- WHf₂S₄Se₂ (space group P3m1): DFT-r2SCAN (remark: doubtful: it includes the strain energy of another functional's geometry) formation enthalpy -1.23 eV/atom
- Ni₂GeS₄ (space group Fd-3m): DFT-PBEsol formation enthalpy -0.35 eV/atom